According to DFT-r2SCAN, hexagonal Pd2Ge3 (space group P6_3/mmc) has a lowest zone-centre optic mode frequency (negative when imaginary) of 29.17 1/cm.

At the r2SCAN+D3(BJ) level, trigonal HfPtSe2Te2 (space group P3m1) (with the lattice vectors of TiPtSe2Te2) shows an average nearest-neighbour interatomic distance of 2.642 angstrom and an average Hf-site bond length (6 nearest neighbors) of 2.751 angstrom.

At the WC level, trigonal MgMn3SSe3 (space group P3m1) shows a total magnetic moment per atom of 1.87 μB/atom.

According to DFT-PBEsol, CoPt5 (space group P4/mmm) has a total magnetic moment per atom of 0.46 μB/atom.

According to DFT-PBEsol, monoclinic Pt2CuAgGa4 (space group Pm) (remark: without LO-TO splitting) has a highest Γ-point phonon frequency of 241 1/cm.

According to PET-MAD-S 1.6 (machine-learned potential), tetragonal YCd2Al2 (space group I4/mmm) has a volume per atom of 21.7 Å³/atom.

At the r2SCAN+D3(BJ) level, C16H11N3 (space group P-1) (at 2 GPa) (remark: doubtful) shows an effective mass of electrons of 4.46 mₑ.

According to rVV10, triclinic C4H6N4O3Se2 (space group P-1) (-2.4% biaxial strain parallel to (100)) has a calculated energy band gap of 3.02 eV.

According to DFT-PBEsol, tetragonal Ta2Ir5RuC4 (space group I4/mmm) has a volume per atom of 11.6 Å³/atom.

According to DFT-PBEsol, hexagonal Ru2Si (space group P-62m) has a density of states N(E) averaged over approximately EF ± 0.2 eV of 1.266 states/eV per atom.

At the DFT-r2SCAN level, tetragonal YPd6Sb (space group P4/mmm) (-1.2% strain applied along the [001] axis) shows a mean transverse strain ε_trans of 0.467 %.

At the PET-MAD-S 1.6 (machine-learned potential) level, rhombohedral Ca4RhAg3 (space group R-3m) shows a lowest zone-centre optic mode frequency (negative when imaginary) of 54.09 1/cm.

At the DFT-HSE06 level, hexagonal Mn3Ir (space group P6_3/mmc) (at a pressure of 2 GPa) shows a volume per atom of 11.1 Å³/atom.

At the EAM (force field) level, tetragonal Co3AgAu3 (space group I4mm) (remark: without LO-TO splitting) shows a highest Γ-point phonon frequency of 264 1/cm.

At the DFT-PBEsol level, orthorhombic Sr2ZrSnO6 (space group Pmm2) shows a volume per atom of 13.8 Å³/atom.

According to PET-OMat-S (machine-learned potential), cubic YbPd2 (space group Fd-3m) has a speed of sound (longitudinal, polycrystalline) of 3.994 km/s, an aggregate shear-wave velocity VS of 2.030 km/s and an elastic Debye temperature θD of 255.9 K.

At the DFT-r2SCAN level, tetragonal Nb3Cr2 (space group P4/mmm) shows an enthalpy of formation of 0.16 eV per atom.

According to DFT-r2SCAN, cubic Pd7Cd (space group Fm-3m) (remark: doubtful) has a density of states N(E) averaged over approximately EF ± 0.2 eV of 1.510 states/eV per atom.

According to EAM (force field), tetragonal Ti4MoCu3 (space group P4/mmm) has a Hill shear modulus of 49.11 GPa, a Hill Young's modulus EH of 130.2 GPa, an elastic modulus C11 of 157.7 GPa, an elastic modulus C12 of 108.5 GPa, an elastic modulus C13 of 109.5 GPa and an elastic modulus C33 of 146.9 GPa.

According to SCAN+rVV10, Mg2Al2Se5 (space group P-3m1) (at 1 GPa) has a directionally averaged hole effective mass (harmonic mean) of 0.674 mₑ.

According to DFT-HSE06, trigonal YLuN2 (space group P-3m1) (at a pressure of 12 GPa) (remark: doubtful) has an imaginary refractive index (589 nm) of 0.968.

At the r2SCAN+D3(BJ)-ATM level, orthorhombic Ta5Rh (space group Cmmm) (+3% strain applied along the [100] axis) (remark: doubtful: the average over energy may be far from the value at the Fermi level itself, and can even change the other way) shows a density of states N(E) averaged over approximately EF ± 0.2 eV of 0.670 states/eV per atom.

At the DFT-HSE06 level, hexagonal Y3IrAl3SnGe (space group P-6) (-1.5% strain applied along the [11-20] axis) shows a calculated energy band gap of 0.00 eV.

According to DFT-PBEsol, tetragonal CsRb2RhO4 (space group I-4m2) (-2% strain applied along the [001] axis) has a density of states N(E) averaged over approximately EF ± 0.2 eV of 0.492 states/eV per atom, a spin polarisation near the Fermi level of 99.31 %, a maximum local spin moment of 0.898 μ_B, an energy relative to the unstrained structure of 1.037 meV atom⁻¹ and a σ (uniaxial, tension positive) of -0.683 GPa.